Within HSE06, a defect pair of a substitutional manganese impurity at the gallium site and a substitutional aluminum impurity at the gallium site in GaN (charge -1, spin 5/2, about C1 symmetry, nucleus: Ga with 4 N at 1.91 to 1.96 Å, 3.18 Å from the atom with the most spin) is found to have a C<sub>Q</sub>(⁶⁹Ga) of -10.6 MHz, a η<sub>Q</sub> of 0.02, a site spin magnetisation (Voronoi-cell integration) of 0.007 electrons, a s contribution to the site's PAW-sphere spin magnetisation of 0.002 electrons, a p-projected spin magnetization within the atom's PAW sphere of 0.002 electrons and a d-orbital spin population in the atom's PAW sphere of 0.002 electrons.